IGZO (No. 160), Sr replacing In | r2SCAN with HSE06 band edges (remark: this method missed its lab check) | highest stable charge state: 1 e
ordered Hf0.5Zr0.5O2 (No. 7), F–H complex (F_O–H_i), at an O site coordinated by 1 Hf and 2 Zr (mean distance 2.11 Å), magnetic moment 0 μB in charge state +2 and 1 μB in charge state +1 | DD-r2SCAN (remark: one charge is never the lowest (negative U); the pair isn't bound at some charges; such values missed their lab check) | vertical excitation energy from the defect level to the CBM, initial charge state +1: 1.88 eV
a Si vacancy near the interface of amorphous SiO2 on amorphous InGaZnO4, 1.8 Å into the amorphous SiO2 from interface 1 | r2SCAN (remark: one site in one model; includes a wider rearrangement of the stack; the same calculation in HSE06 missed its lab check) | ε(+2/+1) − E_VBM, a-InGaZnO4: 0.00 eV | ε(+1/0) − E_VBM, a-InGaZnO4: 0.73 eV
amorphous ternary oxide containing indium and zinc in a mole ratio of 2 to 1, In atom (neighbours O at 2.06, 2.10, 2.11, 2.17 and 2.19 Å; nearest metal Zn at 3.17 Å; 2.39 Å from the defect) at an O vacancy (charge +2; the missing O was bonded to 2 In and 1 Zn; nearest metals In at 2.4 Å, Zn at 2.6 Å, In at 2.8 Å, In at 3.0 Å and In at 3.1 Å) | HSE06 on r2SCAN geometries (remark: such values missed their lab check, which had only other elements; a learned potential made the glass; the sign means little, as η is near 1) | ¹¹⁵In C_Q: -263 MHz | asymmetry parameter of the nuclear quadrupole interaction: 0.94
pristine Ru(10-10), ordered monolayer of the carboxylic acid C9H18O2 (R-COOH → RCOO* + ½ H2, R = octyl) | r2SCAN+rVV10 on rev-vdW-DF2 geometries (remark: not checked against measurements; a small difference, which magnifies errors) | differential reaction energy per molecule from 3.49 to 4.36 molecules/nm² (negative = favorable): -2.9 eV
amorphous ternary oxide containing gallium and zinc in a mole ratio of 1 to 2, Zn atom (bonded to 4 O at 1.90 to 2.07 Å), pristine, quenched model 4 | r2SCAN with semicore states (remark: such values missed their lab check; a learned potential made the glass) | C_Q (e²qQ/h) of ⁶⁷Zn: 32.5 MHz
bare anatase TiO2(101), N atom (in C4H12HfN2; bonded to 2 C and Hf) of the adsorbed product of the step Hf(NMe2)3* → Hf(NMe2)2* + NMe2* (earlier: Hf(NMe2)4 dissociates at its bond to NMe2), coverage 0.86 per nm² | r2SCAN+rVV10 (remark: the product may have lower forms) | N–C bond length: 1.45 Å | N–Hf bond length: 2.04 Å | height z (z = 0 at the top heavy atom of the adsorbate-free surface): 3.0 Å
MgZnO2 (Pmc21) with Mo on 6.25% of the Mg sites (1.3×10²¹ cm⁻³), ordered alloy, periodic array of neutral dopants, at the undoped r2SCAN lattice, site symmetry 1, no spin-orbit coupling | TASK on r2SCAN geometries (remark: not checked against measurements; another form is close in energy, and other methods may prefer it; its carriers are neither clearly free nor bound) | calculated centre of the second-lowest majority-spin Mo d defect level in the gap relative to the valence-band edge: 2.78 eV | calculated bottom of the second-lowest majority-spin Mo d level in the gap (above the valence band edge): 2.78 eV | calculated top of the second-lowest majority-spin Mo d level in the gap (above the valence band edge): 2.78 eV | filling of the second-lowest spin-majority Mo d state in the bandgap: 100 % | share on Mo of the second-lowest majority-spin Mo d level in the gap: 77 %
Si0.5Ge0.5(100), with OH on each dimer's Si and H on its Ge, on alternate sides of the row, etch step (*Ge)2(*GeH)Si(OH) + H2O(g) + H2O(g) → (*Ge)2Si(OH)2 + *GeH2 + H2O(g) (H2O breaking the Si-Ge dimer bond, with a second H2O as the proton's relay), at the Si that starts bonded to O at 1.66, Ge at 2.39, Ge at 2.39 and Ge at 2.46 Å, whose 2.46 Å bond breaks, 1.22 nm² cell | HSE06-D3(BJ)//r2SCAN+rVV10 (remark: its k-points omit Γ, so the gap may be too wide; one random arrangement of the alloy) | calculated thin-slab bandgap (before the etch step, surface states included): 1.89 eV | vacuum-aligned HOMO level of the starting slab: -4.98 eV | slab conduction band minimum (CBM) including surface states, relative to vacuum, before reaction: -3.10 eV | calculated thin-slab band gap including surface states at the transition state: 1.88 eV | calculated thin-slab band gap including surface states after the reaction step and removal of any gaseous product: 1.90 eV | highest occupied energy level of the slab relative to vacuum after the reaction step and removal of any gaseous product: -5.18 eV
NH3 adsorbed on Rh(111) precovered with 9.9 CO per nm², 1.01 nm² cell | rev-vdW-DF2 | shortest N–Rh bond length between adsorbate and surface: 2.15 Å | N–H bond distance in the adsorbate: 1.03 Å
amorphous mixed oxide of indium, gallium and zinc in the atomic proportions 2:1:2, Ga atom (bonded to 5 O; to 4 O without the defect; 3.50 Å from the defect) at an O vacancy (charge 0; the missing O was bonded to 1 In, 1 Ga and 1 Zn; nearest metals Ga at 1.6 Å, In at 1.6 Å, Zn at 2.0 Å, In at 3.3 Å and Zn at 3.4 Å) | r2SCAN (remark: not checked against measurements; a learned potential made the glass; with the core hole its sign may differ) | Ga 1s BE shift (initial state only) vs. mean Ga BE of the defect-free film: 0.06 eV | ΔE_B(Ga 1s, initial state) with respect to the same site in the defect-free cell: -0.26 eV
Si2Cl6* dissociation to 2 SiCl3* on the Si termination of CoSi2(111), precovered with 16.1 Si per nm², supercell area of 1.12 nm² | optB88-vdW//rev-vdW-DF2 (remark: the same calculation in rev-vdW-DF2 missed its lab check on clean surfaces' barriers; a lower path, on which other bonds change too, may exist; only an estimate, as no saddle converged; the clean surface's value is doubtful) | ΔE_TS relative to the clean surface (gas-phase reference for both): -0.19 eV
La2Hf2O7 glass, reaction La-O + NH3 → La-NH2 + H-O of one molecule with one La-O bond, at one representative 2.57 Å La–O bond, attacked La coordinated by 6 O, leaving O by 4 La at 97°, 98° and 146° to that bond | r2SCAN+rVV10 (remark: barely checked against measurements; a learned potential made the glass; other bonds change too; probably about 0.2 eV too low, to judge by coupled cluster on molecules; the search is unsure in glasses with a metal; the attacked bond doesn't fully break; a higher saddle may lie on the way) | energy of the activated complex relative to the free gas and the bare glass: 1.68 eV
monoclinic hafnium(IV) oxide (No. 14), Ca–vacancy complex (Ca_Hf–V_O), oxygen site having 3 hafnium neighbours, mean distance 2.08 Å, excess of spin-up over spin-down worth 0 μB at charge 0 and 1 μB at charge -1, charge -1 relaxed to a metastable form | HISS (remark: such values missed their lab check) | vertical optical emission energy, conduction band to defect, charge 0 before capture: 0.12 eV | vertical excitation energy from the defect level to the CBM, initial charge state -1: 3.00 eV
Ir(111) with fcc-site O at one-quarter-monolayer coverage in a (2×2) arrangement, band of the symmetric Ru-C stretch of CH bonded to two C and Ru (one mode per cell) at the reacting site after the step RuCp2 → Ru(C5H5)* + C5H5*, 1.0 nm² surface cell | r2SCAN+rVV10 (remark: the product may have lower forms) | mean internuclear distance r of the bonds taking part in the stretch: 2.194 Å | axial component of the bond's Cartesian interatomic force constant: 5.2 eV/Å²
Zr-doped layered hexagonal Al0.75Sc0.25N with charge-compensating cation vacancies (Zr on 6.25%, vacancies on 2.08% of cation sites), layers held flat, lattice-matched in plane to wurtzite (0001), biaxially strained by 0%, one SQS supercell (Al32Sc12Zr3N48) | r2SCAN+rVV10 | average AIM (Bader) charge of Al: 2.52 e | average AIM (Bader) charge of Sc: 1.86 e | average AIM (Bader) charge of Zr: 2.30 e | average AIM (Bader) charge of N: -2.29 e
wurtzite BeO (P63mc), vacancy of O next to interstitial H, charge -3, atom: O with 3 Be at 1.52 to 1.57 Å, 2.1 Å from the defect | r2SCAN ΔSCF (remark: such values missed their lab check) | ΔBE(O 1s) vs. defect-free bulk: -3.37 eV | O 1s initial-state CLS vs. defect-free bulk: -3.30 eV | core-hole screening component of the oxygen 1s XPS chemical shift vs. the defect-free crystal: -0.07 eV
Ge(111), H-capped at every top Ge atom, with F in place of 0.8 H per nm², reaction H(surface) + HF(g) → F(surface) + H2(g), 1.25 nm² supercell | r2SCAN+rVV10 (remark: this method missed its lab check on metals) | mean reaction energy between zero coverage and this coverage: -0.42 eV
amorphous mixed oxide of indium, gallium and zinc in the atomic proportions 4:2:3, Zn atom (bonded to 4 O; 3.10 Å from the defect) at an O vacancy with one H 3.7 Å away (charge -1; as H on metal; the missing O was bonded to 1 In, 1 Ga and 2 Zn; the metals nearest to the vacant site are Zn at 1.6 Å, In at 2.0 Å, In at 2.2 Å, Zn at 2.3 Å and Ga at 3.0 Å) | LAK on r2SCAN geometries (remark: such values missed their lab check; a learned potential made the glass; it may ionize in a larger cell; metals trap two of the electrons, and in HSE06 such forms are almost never as stable as charge +1) | C_Q (e²qQ/h) of ⁶⁷Zn: 15.8 MHz
Zr(NEtMe)4 adsorbed on bare Ti(0001), intact molecule, surface coverage 0.64 nm^-2 | r2SCAN+rVV10 (remark: may include a change of the slab's magnetic state; the slab's magnetism is unchecked; the slab's magnetism is probably much exaggerated; at best metastable, as a reacted form is lower in r2SCAN+rVV10) | surface distortion energy: 1.78 eV | adsorbate preparation energy: 3.13 eV | interaction term of the adsorption energy, with adsorbate and surface in their deformed geometries: -8.10 eV | nonlocal dispersion contribution to the adsorption energy: -1.38 eV
8-cation-layer free-standing (100) slab of NaCl-type GaN (Fm-3m), 2×2 surface unit cell, area 36 Å², HF adsorbed on both sides, 2 on each | r2SCAN on r2SCAN+rVV10 geometries (remark: not checked against measurements; the film left that phase as it relaxed, and what it became depends on the search; sensitive to the arrangement of H) | absolute vacuum-level difference between the two surfaces: 0.01 eV
hafnon (hafnium(IV) silicate), Ru replacing Si, Δμ_i = 0 for all elements, relative to the elemental phases | r2SCAN with HSE06 band edges (remark: not checked against measurements) | defect formation enthalpy with the Fermi energy at midgap: 8.94 eV | ground-state defect charge for E_F − E_V = E_g/2: 0.00 e
CuAu-I ordered InGaAs2 (P-4m2), Te on As's site, an ordered alloy, in its lowest form at each charge | DD-r2SCAN (remark: not checked against measurements) | lowest of the three principal elastic dipole components, charge +1, Fermi level pinned to the VBM (positive = lattice dilation): 4.3 eV | elastic dipole tensor, middle principal component, q = +1, E_F at VBM, positive if the defect expands the lattice: 6.2 eV | most positive principal value of the elastic dipole tensor for charge state +1, Fermi level pinned at the VBM (positive for an expansive defect): 7.9 eV
W diffusion along the coincidence interface of Mo(001) with TiN(001), 8:9 supercell match, relative rotation 45°, with the strain (-0.7% and -0.7%) applied to TiN | PBEsol (remark: the same calculation in r2SCAN missed its lab check; an idealized interface) | substitutional tungsten energy relative to the most stable tungsten state there: 0.00 eV | relative energy of the substitutional W–vacancy pair on Mo sites, referenced to the most stable W state there: 0.47 eV | ΔE of the W interstitial or interstitialcy vs. the most stable W configuration there: 1.61 eV